Calculations on ordered Hf0.5Zr0.5NbV2Ge2 in I4mm, No. 107 with HSE06 yield an energy of formation of -0.7 eV per atom.